Relaxed structures from a DFT study of interstitial C near the interface of nitrided SiO2 on the polar faces of 4H-SiC

They can include metastable forms and reference structures, such as a clean host or a free molecule. Learned potentials proposed many of the starting structures, and made any amorphous part.

A periodic cell (C84H3N13O62Si122, charge +4), relaxed in r2SCAN:
284
Lattice="11.0972 0 0 -0.4268 11.089 0 -0.4669 -0.38 26.8402" pbc="T T T"
Si 5.003 7.489 0.301
C 7.965 0.657 0.549
C 6.434 6.304 0.455
C 3.161 7.16 0.452
C 2.012 2.027 0.7
C 0.18 7.925 0.665
C 10.117 2.91 0.777
C 1.186 5.016 0.847
N 4.991 1.331 0.937
N 4.18 4.234 0.933
N 8.367 8.765 0.881
N 2.449 10.229 0.946
N 10.535 10.951 0.898
N 7.092 3.539 0.97
N 9.243 5.792 0.992
N 5.354 9.395 1.095
Si 9.726 1.119 1.3
Si 3.731 2.557 1.342
Si 8.037 7.035 1.33
Si 1.996 8.517 1.283
Si 10.052 9.274 1.296
Si 7.182 10.003 1.315
Si 1.557 0.314 1.354
Si 6.676 1.857 1.359
Si 0.744 3.299 1.41
Si 8.774 4.098 1.412
Si 5.838 4.703 1.371
Si 2.918 5.454 1.367
Si -0.168 6.223 1.444
Si 4.06 10.788 1.438
C 5.125 8.191 1.938
C 1.573 0.38 3.248
C 9.684 1.145 3.21
C 6.701 1.864 3.25
C 3.702 2.606 3.245
C 5.848 4.862 3.244
C 2.888 5.594 3.243
C 7.942 7.065 3.234
C 2.009 8.498 3.208
C 10.116 9.242 3.208
C 7.14 10.058 3.215
C 0.742 3.34 3.281
C 8.823 4.092 3.284
C -0.125 6.29 3.299
C 4.989 7.924 3.291
C 4.127 10.772 3.294
Si 6.273 0.172 3.91
Si 3.261 0.911 3.909
Si 0.297 1.617 3.881
Si 8.403 2.363 3.887
Si 5.414 3.11 3.88
Si 2.448 3.848 3.89
Si 10.541 4.564 3.909
Si 7.549 5.335 3.897
Si 4.578 6.078 3.877
Si 1.585 6.796 3.889
Si 9.682 7.537 3.882
Si 6.787 8.362 3.926
Si 0.715 9.742 3.865
Si 8.86 10.515 3.861
Si 3.646 9.11 3.956
C 6.27 0.152 5.799
C 3.282 0.895 5.797
C 0.298 1.619 5.775
C 8.408 2.361 5.781
C 5.427 3.116 5.774
C 2.445 3.856 5.779
C 10.544 4.578 5.79
C 7.551 5.337 5.784
C 4.579 6.09 5.765
C 1.584 6.804 5.784
C 9.678 7.543 5.776
C 6.701 8.3 5.795
C 3.693 9.032 5.818
C 0.723 9.744 5.768
C 8.836 10.494 5.761
Si 1.573 0.383 6.4
Si 9.689 1.126 6.395
Si 6.704 1.882 6.416
Si 3.722 2.625 6.406
Si 0.734 3.349 6.396
Si 8.831 4.095 6.397
Si 5.85 4.842 6.408
Si 2.873 5.58 6.402
Si -0.132 6.311 6.398
Si 7.984 7.049 6.423
Si 4.989 7.799 6.425
Si 1.988 8.521 6.436
Si 10.113 9.264 6.407
Si 7.132 10.025 6.425
Si 4.135 10.76 6.438
C 1.578 0.377 8.283
C 9.686 1.118 8.275
C 6.7 1.881 8.307
C 3.729 2.622 8.289
C 0.734 3.352 8.282
C 8.824 4.104 8.274
C 5.845 4.84 8.3
C 2.878 5.579 8.284
C -0.137 6.322 8.28
C 7.98 7.056 8.312
C 4.99 7.792 8.311
C 1.997 8.524 8.329
C 10.115 9.27 8.303
C 7.124 10.01 8.311
C 4.134 10.746 8.325
Si -0.12 -0.098 8.94
Si 7.986 0.644 8.942
Si 4.997 1.383 8.949
Si 2.032 2.091 8.891
Si 10.093 2.849 8.866
Si 7.132 3.608 8.937
Si 4.147 4.342 8.948
Si 1.166 5.108 8.886
Si 9.27 5.814 8.936
Si 6.274 6.557 8.949
Si 8.414 8.781 8.947
Si 3.287 7.29 8.962
Si 0.287 8.029 8.959
Si 5.42 9.507 8.957
Si 2.426 10.246 8.965
C 10.078 2.851 10.716
C 1.161 5.124 10.749
C -0.114 -0.084 10.844
C 7.982 0.649 10.836
C 4.987 1.384 10.84
C 2.043 2.079 10.757
C 7.135 3.615 10.831
C 9.268 5.815 10.837
C 6.271 6.56 10.842
C 8.411 8.795 10.838
C 4.144 4.345 10.856
C 3.277 7.285 10.865
C 0.272 8.03 10.864
C 5.409 9.498 10.853
C 2.417 10.245 10.871
Si 0.715 3.363 11.162
Si 1.577 0.413 11.528
Si 9.699 1.165 11.457
Si 6.691 1.897 11.462
Si 3.695 2.624 11.484
Si 8.856 4.086 11.457
Si 5.856 4.843 11.499
Si 2.834 5.559 11.505
Si -0.131 6.295 11.507
Si 7.982 7.067 11.455
Si 4.977 7.769 11.515
Si 1.972 8.513 11.504
Si 10.109 9.3 11.498
Si 7.111 10.018 11.477
Si 4.13 10.748 11.482
C 0.744 3.325 12.885
C 9.726 1.179 13.349
C 6.686 1.895 13.322
C 8 7.069 13.311
C 3.692 2.624 13.38
C 8.908 4.054 13.367
C 5.908 4.84 13.403
C 2.826 5.51 13.431
C -0.123 6.255 13.449
C 4.971 7.729 13.427
C 1.97 8.493 13.377
C 10.114 9.324 13.397
C 7.11 10.017 13.355
C 4.139 10.723 13.362
C 1.591 0.422 13.501
Si 0.35 1.852 13.93
Si 2.205 3.753 13.923
Si -0.376 4.398 13.941
Si 6.252 0.175 13.981
Si 3.328 0.903 14.036
Si 8.4 2.373 13.964
Si 5.418 3.143 14.029
Si 7.661 5.347 13.951
Si 9.671 7.602 13.987
Si 6.696 8.277 14.004
Si 3.679 8.999 13.955
Si 8.799 10.567 13.98
Si 4.543 5.974 14.089
Si 1.563 6.751 14.111
Si 0.714 9.753 14.107
C 0.73 3.313 15.216
H 6.708 8.268 15.482
O 3.634 0.977 15.646
O 8.389 2.2 15.592
O 7.956 5.464 15.552
O 3.489 8.96 15.569
O 8.552 10.753 15.603
N 6.302 0.42 15.709
O 4.524 5.67 15.71
N 9.503 7.792 15.685
N 5.371 3.108 15.771
N 0.743 9.433 15.836
N 1.646 6.81 15.866
Si 7.923 0.763 16.241
Si 5.053 1.467 16.326
H 0.711 3.288 16.304
Si 2.146 8.45 16.333
Si 8.991 6.331 16.456
O 10.37 5.454 16.673
Si -0.62 8.787 16.728
Si 5 4.497 16.768
Si 0.621 6.255 17.182
O 6.125 5.189 17.702
O 0.043 7.683 17.727
O 7.908 0.875 17.813
O 8.229 6.783 17.769
O 2.616 8.416 17.847
O 9.765 9.705 17.84
O 4.9 1.503 17.93
O 3.914 3.918 17.857
Si 6.873 6.354 18.535
O 1.184 5.641 18.585
O 5.962 7.68 18.707
Si 4.005 2.578 18.789
O 0.297 0.643 18.875
O 2.531 1.982 19.043
Si 10.02 10.463 19.247
Si 7.627 0.376 19.323
Si 2.488 8.84 19.393
O 6.027 10.34 19.357
O 2.089 10.404 19.399
Si 1.737 0.72 19.623
O 9.009 -0.262 19.817
Si 5.546 8.832 19.769
O 7.434 5.775 19.924
Si 0.694 6.353 20.002
O 3.96 8.755 20.04
O 10.156 6.186 20.07
O 1.446 7.806 20.102
O 7.426 1.719 20.197
O 4.701 2.792 20.22
O -0.374 9.761 20.568
Si 8.819 5.503 20.712
O 8.931 3.886 20.889
O 1.433 0.803 21.23
O 6.262 8.44 21.165
Si 7.95 2.695 21.389
O 1.193 5.602 21.358
Si 5.16 2.538 21.74
Si 0.212 10.602 21.846
O 6.564 3.315 22.003
O 5.432 0.984 22.151
O 8.598 6.169 22.163
O 7.541 10.508 22.167
O 8.736 1.852 22.538
Si 6.639 9.227 22.503
O 3.961 3.004 22.714
O 10.53 -0.046 22.805
O 1.258 9.807 22.816
Si 1.333 5.715 22.944
Si 8.994 0.326 23.013
O 2.546 6.773 23.342
O 5.325 9.726 23.313
Si 7.745 6.668 23.403
O 7.468 8.242 23.45
Si 5.278 0.167 23.535
O 1.802 4.29 23.513
O 6.268 5.931 23.477
O 0.01 6.174 23.758
O 3.722 0.136 23.902
Si 3.147 3.549 23.969
Si 2.034 10.275 24.157
O 8.635 -0.002 24.585
O 4.186 4.599 24.683
O 8.608 6.413 24.726
O 6.121 0.825 24.786
Si 5.369 5.656 24.752
Si 2.866 7.388 24.77
O 2.599 8.944 24.914
O 2.63 2.461 25.048
Si 10.124 6.024 25.045
O 1.514 0.037 25.155
O -0.076 2.082 25.196
O 4.512 7.103 25.282
O 8.241 2.357 25.358
O 10.024 4.436 25.426
Si 7.59 0.846 25.487
Si 1.405 1.578 25.653
Si 9.729 2.881 25.782
O 6.369 5.431 26.004
O 2.139 6.55 25.962
O -0.435 7.172 26.108
H 0.752 4.636 26.596

A periodic cell (C84H3N13O62Si122, charge +4), relaxed in r2SCAN:
284
Lattice="11.0972 0 0 -0.4268 11.089 0 -0.4669 -0.38 26.8402" pbc="T T T"
C 7.964 0.7 0.535
C 3.197 7.235 0.51
C 0.126 7.936 0.568
C 2.002 2.046 0.702
C 6.316 6.494 0.674
C 10.095 2.939 0.776
C 1.163 5.04 0.832
N 4.99 1.365 0.919
N 7.063 3.613 0.95
N 8.341 8.795 0.872
N 5.388 9.545 0.863
N 2.438 10.225 0.947
N 10.528 10.972 0.893
N 4.161 4.265 0.951
N 9.192 5.834 0.994
Si 4.956 7.826 0.98
Si 1.908 8.517 1.09
Si 10.016 9.295 1.248
Si 7.096 10.021 1.22
Si 1.561 0.323 1.337
Si 9.709 1.142 1.282
Si 6.671 1.909 1.317
Si 3.729 2.569 1.333
Si 4.133 10.754 1.335
Si 0.728 3.312 1.397
Si 8.744 4.137 1.396
Si 5.807 4.771 1.385
Si 2.895 5.471 1.359
Si -0.21 6.239 1.402
Si 7.998 7.09 1.356
C 4.47 7.657 2.926
C 1.868 8.348 3.023
C 1.605 0.352 3.239
C 9.69 1.148 3.202
C 6.737 1.929 3.223
C 3.709 2.58 3.247
C 3.248 8.257 3.201
C 10.128 9.231 3.181
C 7.154 10.093 3.172
C 4.241 10.841 3.243
C 0.717 3.31 3.275
C 8.802 4.115 3.278
C 5.825 4.852 3.269
C 2.811 5.481 3.255
C -0.199 6.266 3.273
C 7.878 7.098 3.255
Si 0.728 9.722 3.841
Si 8.877 10.513 3.833
Si 6.361 0.26 3.871
Si 3.303 0.877 3.901
Si 0.303 1.59 3.874
Si 8.425 2.387 3.879
Si 5.416 3.104 3.885
Si 2.418 3.772 3.893
Si 10.514 4.539 3.902
Si 7.522 5.349 3.911
Si 4.485 5.952 3.892
Si 1.502 6.647 3.876
Si 9.652 7.549 3.884
Si 6.782 8.437 3.955
Si 4.317 9.289 4.175
C 0.766 9.729 5.742
C 8.867 10.491 5.746
C 6.311 0.165 5.785
C 3.318 0.878 5.798
C 0.322 1.606 5.769
C 8.433 2.367 5.777
C 5.444 3.11 5.78
C 2.457 3.837 5.784
C 10.56 4.575 5.786
C 7.564 5.34 5.794
C 4.587 6.092 5.766
C 1.601 6.8 5.753
C 9.7 7.541 5.774
C 6.741 8.305 5.824
C 3.806 9.043 5.902
Si 1.603 0.374 6.391
Si 9.713 1.123 6.39
Si 6.734 1.893 6.421
Si 3.741 2.615 6.412
Si 0.747 3.337 6.4
Si 8.848 4.097 6.402
Si 5.868 4.835 6.415
Si 2.881 5.567 6.402
Si -0.118 6.309 6.397
Si 8.015 7.047 6.435
Si 2.036 8.516 6.401
Si 10.144 9.259 6.398
Si 7.171 10.035 6.435
Si 5.053 7.776 6.482
Si 4.188 10.798 6.493
C 1.605 0.369 8.276
C 9.709 1.114 8.271
C 6.726 1.88 8.312
C 3.751 2.616 8.294
C 0.753 3.344 8.283
C 8.847 4.102 8.276
C 5.864 4.836 8.305
C 2.896 5.574 8.281
C -0.111 6.319 8.275
C 8.007 7.051 8.322
C 5.026 7.775 8.344
C 2.035 8.519 8.303
C 10.145 9.267 8.294
C 7.152 10.011 8.316
C 4.17 10.754 8.356
Si -0.096 -0.1 8.936
Si 8.011 0.645 8.948
Si 2.052 2.086 8.891
Si 10.112 2.845 8.868
Si 7.155 3.607 8.942
Si 1.184 5.101 8.886
Si 9.295 5.811 8.94
Si 0.318 8.027 8.948
Si 8.442 8.779 8.948
Si 5.023 1.391 8.968
Si 4.165 4.338 8.951
Si 6.306 6.545 8.969
Si 3.311 7.283 8.965
Si 5.451 9.504 8.972
Si 2.451 10.243 8.965
C 10.099 2.846 10.718
C 1.182 5.118 10.747
C -0.092 -0.088 10.841
C 8.005 0.646 10.841
C 2.063 2.073 10.758
C 7.157 3.612 10.835
C 9.293 5.811 10.839
C 8.435 8.791 10.838
C 5.01 1.384 10.853
C 4.164 4.341 10.858
C 6.296 6.552 10.854
C 3.298 7.28 10.867
C 0.298 8.026 10.855
C 5.434 9.493 10.862
C 2.44 10.239 10.87
Si 0.735 3.357 11.163
Si 1.6 0.406 11.528
Si 9.723 1.16 11.458
Si 6.715 1.894 11.469
Si 3.716 2.62 11.489
Si 8.88 4.081 11.459
Si 5.876 4.835 11.504
Si 2.854 5.553 11.506
Si -0.107 6.29 11.504
Si 8.008 7.062 11.457
Si 4.999 7.762 11.52
Si 1.995 8.508 11.505
Si 10.134 9.295 11.495
Si 7.136 10.014 11.481
Si 4.153 10.743 11.487
C 0.765 3.319 12.887
C 9.747 1.175 13.35
C 6.707 1.891 13.327
C 8.019 7.064 13.311
C 3.71 2.62 13.384
C 8.928 4.05 13.37
C 5.925 4.834 13.405
C 2.844 5.506 13.43
C -0.104 6.249 13.446
C 4.989 7.724 13.431
C 1.988 8.487 13.378
C 10.134 9.318 13.393
C 7.13 10.012 13.357
C 4.157 10.718 13.367
C 1.611 0.416 13.502
Si 0.37 1.848 13.933
Si 2.223 3.75 13.927
Si -0.358 4.396 13.945
Si 6.27 0.172 13.988
Si 3.346 0.899 14.043
Si 8.421 2.369 13.969
Si 5.436 3.139 14.036
Si 7.676 5.343 13.952
Si 9.688 7.598 13.988
Si 6.715 8.272 14.008
Si 3.695 8.994 13.962
Si 8.818 10.563 13.982
Si 4.56 5.97 14.092
Si 1.578 6.747 14.115
Si 0.731 9.748 14.111
C 0.749 3.311 15.218
H 6.726 8.264 15.485
O 8.411 2.195 15.595
O 7.959 5.461 15.552
O 3.497 8.951 15.574
O 8.57 10.75 15.603
N 6.319 0.419 15.713
O 3.653 0.973 15.652
O 4.535 5.665 15.709
N 9.509 7.79 15.682
N 5.388 3.105 15.775
N 0.753 9.424 15.837
N 1.651 6.8 15.867
Si 7.941 0.759 16.245
Si 5.07 1.466 16.337
H 0.73 3.286 16.306
Si 2.154 8.438 16.34
Si 8.991 6.331 16.459
O 10.37 5.45 16.661
Si -0.616 8.784 16.732
Si 5.008 4.494 16.773
Si 0.62 6.245 17.186
O 6.133 5.183 17.703
O 0.043 7.676 17.723
O 7.918 0.87 17.813
O 3.91 3.917 17.846
O 8.224 6.789 17.765
O 9.761 9.696 17.839
O 4.916 1.516 17.94
O 2.617 8.39 17.852
Si 6.869 6.357 18.538
O 1.165 5.624 18.587
O 5.944 7.675 18.692
Si 3.993 2.581 18.79
O 0.273 0.644 18.859
O 2.52 1.963 18.991
Si 10.005 10.462 19.247
Si 7.611 0.367 19.321
O 6.009 10.333 19.336
Si 2.468 8.827 19.397
O 2.057 10.388 19.371
Si 1.721 0.715 19.595
O 8.99 -0.278 19.814
Si 5.528 8.827 19.759
O 7.428 5.782 19.925
Si 0.679 6.332 20.013
O 3.942 8.758 20.037
O 10.139 6.183 20.09
O 1.429 7.789 20.101
O 7.401 1.711 20.183
O 4.641 2.813 20.236
O -0.381 9.772 20.567
Si 8.801 5.498 20.735
O 8.915 3.876 20.883
O 6.246 8.429 21.146
O 1.428 0.819 21.2
O 1.186 5.559 21.348
Si 7.919 2.692 21.376
Si 5.121 2.587 21.759
Si 0.203 10.629 21.837
O 6.543 3.337 21.968
O 5.376 1.029 22.16
O 8.553 6.147 22.186
O 7.552 10.449 22.178
O 8.68 1.833 22.529
Si 6.597 9.199 22.504
O 10.521 -0.007 22.789
O 3.96 3.09 22.754
O 1.245 9.847 22.809
Si 1.285 5.724 22.94
Si 8.974 0.314 23.004
O 2.38 6.862 23.337
O 5.28 9.758 23.258
Si 7.68 6.609 23.433
Si 5.243 0.186 23.53
O 7.347 8.175 23.466
O 1.796 4.337 23.567
O 6.302 5.756 23.582
O -0.1 6.118 23.679
O 3.698 0.144 23.938
Si 3.157 3.624 24.027
Si 1.995 10.294 24.172
O 8.631 0.004 24.585
Si 2.917 7.449 24.722
O 6.11 0.829 24.774
O 4.171 4.644 24.786
Si 5.265 5.822 24.796
O 8.563 6.429 24.76
O 4.522 7.278 24.864
Si 10.076 6.013 24.996
O 2.465 8.964 24.964
O 2.628 2.496 25.07
O 1.474 0.075 25.156
O -0.087 2.116 25.201
O 8.224 2.37 25.346
O 9.985 4.448 25.445
Si 7.577 0.856 25.47
Si 1.396 1.615 25.647
Si 9.705 2.892 25.777
O 2.348 6.562 25.992
O -0.413 7.156 26.032
O 6.159 5.777 26.157
H 0.732 4.654 26.581

A periodic cell (C84H3N13O62Si122), relaxed in r2SCAN:
284
Lattice="11.0972 0 0 -0.4268 11.089 0 -0.4669 -0.38 26.8402" pbc="T T T"
C 3.191 7.3 0.416
C 6.429 6.483 0.516
C 7.998 0.735 0.551
Si 5.028 7.884 0.635
C 2.035 2.081 0.717
C 0.189 7.975 0.681
N 5.421 9.638 0.721
C 10.143 2.967 0.804
N 5.011 1.41 0.929
C 1.255 5.094 0.895
N 8.382 8.819 0.869
N 2.457 10.283 0.921
N 10.551 10.995 0.903
N 7.095 3.638 0.996
N 4.204 4.309 0.981
N 9.266 5.841 1.006
Si 7.107 10.033 1.226
Si 9.738 1.164 1.312
Si 8.055 7.098 1.346
Si 2.001 8.574 1.258
Si 10.048 9.316 1.301
Si 4.147 10.784 1.327
Si 1.583 0.35 1.364
Si 6.686 1.938 1.359
Si 3.765 2.622 1.369
Si 0.782 3.368 1.433
Si 8.777 4.155 1.437
Si 5.828 4.85 1.438
Si 3.027 5.598 1.444
Si -0.139 6.264 1.469
C 4.829 7.199 2.265
C 9.684 1.143 3.218
C 2.021 8.491 3.196
C 10.124 9.247 3.211
C 7.119 10.032 3.171
C 4.155 10.733 3.23
C 1.583 0.382 3.252
C 6.715 1.859 3.251
C 3.716 2.602 3.269
C 0.743 3.334 3.301
C 8.836 4.101 3.308
C 5.868 4.826 3.33
C 2.865 5.562 3.337
C -0.121 6.3 3.323
C 7.949 7.067 3.25
C 4.989 7.738 3.533
Si 8.838 10.497 3.843
Si 6.28 0.146 3.88
Si 3.293 0.878 3.887
Si 0.301 1.608 3.89
Si 8.409 2.364 3.896
Si 5.437 3.089 3.908
Si 2.442 3.83 3.926
Si 10.55 4.568 3.929
Si 7.552 5.331 3.935
Si 1.594 6.786 3.922
Si 9.68 7.54 3.895
Si 6.74 8.334 3.921
Si 3.687 9.056 3.921
Si 0.73 9.735 3.86
Si 4.564 5.996 4
C 6.276 0.128 5.788
C 3.294 0.864 5.788
C 0.298 1.599 5.784
C 8.412 2.349 5.792
C 5.434 3.079 5.802
C 2.44 3.818 5.814
C 10.549 4.565 5.811
C 7.553 5.322 5.821
C 1.589 6.787 5.816
C 9.681 7.53 5.79
C 6.705 8.278 5.809
C 3.702 9.003 5.809
C 0.728 9.726 5.767
C 8.83 10.477 5.755
C 4.565 5.999 5.883
Si 1.582 0.362 6.398
Si 9.688 1.106 6.399
Si 6.709 1.851 6.425
Si 3.727 2.591 6.42
Si 0.731 3.326 6.418
Si 8.833 4.081 6.417
Si -0.13 6.3 6.417
Si 7.982 7.039 6.44
Si 4.987 7.751 6.433
Si 1.999 8.505 6.441
Si 10.114 9.252 6.407
Si 7.129 9.998 6.427
Si 4.143 10.728 6.431
Si 5.852 4.799 6.461
Si 2.864 5.539 6.454
C 1.584 0.357 8.283
C 9.688 1.096 8.281
C 6.707 1.853 8.319
C 3.732 2.594 8.301
C 0.731 3.328 8.302
C 8.827 4.081 8.293
C 5.854 4.804 8.344
C 2.864 5.55 8.328
C -0.138 6.302 8.298
C 7.981 7.036 8.33
C 4.99 7.768 8.327
C 2.002 8.505 8.337
C 10.117 9.253 8.307
C 7.126 9.989 8.318
C 4.14 10.722 8.326
Si -0.117 -0.113 8.939
Si 7.986 0.622 8.948
Si 2.032 2.071 8.897
Si 10.092 2.829 8.879
Si 1.154 5.086 8.911
Si 9.266 5.796 8.947
Si 4.998 1.361 8.953
Si 7.135 3.581 8.957
Si 4.141 4.317 8.966
Si 6.271 6.536 8.961
Si 3.283 7.269 8.973
Si 0.288 8.015 8.962
Si 8.412 8.765 8.951
Si 5.419 9.486 8.96
Si 2.428 10.229 8.965
C 10.084 2.827 10.731
C -0.11 -0.105 10.848
C 7.988 0.625 10.846
C 4.992 1.36 10.849
C 2.042 2.061 10.761
C 1.157 5.098 10.771
C 9.269 5.793 10.85
C 8.414 8.772 10.846
C 7.14 3.587 10.851
C 4.144 4.319 10.874
C 6.273 6.537 10.857
C 3.277 7.264 10.879
C 0.276 8.011 10.873
C 5.413 9.477 10.861
C 2.422 10.223 10.877
Si 0.729 3.325 11.17
Si 1.588 0.388 11.514
Si 9.708 1.136 11.451
Si 6.7 1.864 11.459
Si 3.702 2.592 11.477
Si 8.865 4.056 11.457
Si 5.863 4.813 11.494
Si 2.84 5.532 11.503
Si -0.125 6.269 11.505
Si 7.988 7.04 11.452
Si 4.984 7.744 11.509
Si 1.982 8.49 11.5
Si 10.117 9.274 11.489
Si 7.119 9.991 11.469
Si 4.139 10.72 11.476
C 0.732 3.319 12.895
C 6.683 1.875 13.328
C 7.996 7.051 13.318
C 9.725 1.163 13.352
C 3.686 2.603 13.387
C 8.9 4.043 13.378
C 5.901 4.824 13.409
C 2.822 5.496 13.44
C 4.966 7.716 13.432
C 1.966 8.481 13.386
C 10.111 9.306 13.4
C 7.11 10 13.358
C 4.136 10.705 13.367
C 1.59 0.409 13.508
C -0.13 6.246 13.459
Si 0.357 1.831 13.919
Si 8.405 2.351 13.944
Si 2.212 3.729 13.908
Si -0.375 4.376 13.921
Si 7.658 5.324 13.941
Si 3.683 8.977 13.945
Si 6.255 0.151 13.961
Si 3.332 0.88 14.021
Si 5.421 3.119 14.004
Si 9.675 7.577 13.971
Si 6.697 8.256 13.989
Si 8.803 10.546 13.962
Si 4.547 5.956 14.067
Si 1.566 6.728 14.091
Si 0.717 9.738 14.086
C 0.736 3.294 15.217
H 6.709 8.249 15.47
O 3.636 0.958 15.647
O 8.388 2.184 15.585
O 7.94 5.45 15.558
O 3.487 8.939 15.569
O 8.555 10.73 15.6
N 6.301 0.398 15.707
O 4.537 5.67 15.708
N 9.502 7.775 15.683
N 5.375 3.094 15.766
N 0.736 9.426 15.837
N 1.633 6.794 15.869
Si 7.922 0.746 16.211
Si 5.057 1.453 16.304
H 0.722 3.269 16.306
Si 2.134 8.434 16.309
Si 8.977 6.322 16.444
Si 5.002 4.486 16.741
O 10.348 5.443 16.707
Si -0.623 8.771 16.712
Si 0.609 6.249 17.172
O 6.109 5.175 17.718
O 0.034 7.676 17.733
O 7.915 0.861 17.791
O 3.91 3.917 17.841
O 8.209 6.781 17.762
O 2.598 8.416 17.837
O 9.754 9.677 17.844
O 4.905 1.499 17.92
Si 6.857 6.352 18.526
O 1.171 5.64 18.588
O 5.943 7.678 18.71
O 0.272 0.642 18.833
Si 3.994 2.572 18.756
O 2.51 1.978 18.972
Si 10.003 10.461 19.23
Si 7.616 0.378 19.294
O 6.015 10.342 19.342
Si 2.463 8.842 19.374
O 2.063 10.409 19.388
Si 1.713 0.732 19.575
O 8.994 -0.26 19.805
Si 5.527 8.838 19.763
O 7.415 5.798 19.93
Si 0.671 6.359 19.994
O 3.938 8.771 20.024
O 10.129 6.204 20.051
O 1.427 7.814 20.098
O 7.412 1.728 20.155
O 4.641 2.779 20.212
O -0.382 9.8 20.569
Si 8.803 5.52 20.714
O 8.915 3.895 20.858
O 1.404 0.865 21.174
O 6.229 8.46 21.165
Si 7.917 2.71 21.352
O 1.143 5.604 21.353
Si 5.127 2.576 21.734
Si 0.202 10.671 21.832
O 6.537 3.361 21.926
O 5.441 1.034 22.153
O 8.607 6.175 22.167
O 7.573 10.474 22.167
O 8.674 1.86 22.508
Si 6.623 9.226 22.516
O 3.952 3.06 22.716
O 10.521 0.035 22.782
O 1.264 9.908 22.791
Si 1.305 5.766 22.945
Si 8.972 0.349 23.015
O 2.446 6.882 23.279
O 5.327 9.787 23.299
Si 7.741 6.633 23.427
O 7.41 8.203 23.446
O 1.825 4.358 23.515
O 6.335 5.811 23.497
Si 5.291 0.225 23.55
O -0.034 6.183 23.745
O 3.73 0.21 23.887
Si 3.167 3.624 23.998
Si 2.039 10.347 24.152
O 8.625 0.033 24.58
O 4.216 4.638 24.704
Si 5.33 5.793 24.749
O 8.628 6.452 24.741
Si 2.932 7.463 24.695
O 6.148 0.889 24.775
O 4.543 7.234 24.895
O 2.58 9.011 24.867
O 2.638 2.519 25.049
O 1.517 0.113 25.135
Si 10.137 6.058 25.078
O -0.059 2.135 25.209
O 8.279 2.396 25.349
O 10.044 4.474 25.45
Si 7.607 0.895 25.521
Si 1.422 1.642 25.684
Si 9.751 2.925 25.825
O 2.244 6.633 25.917
O 6.303 5.675 26.033
O -0.397 7.202 26.113
H 0.834 4.72 26.645
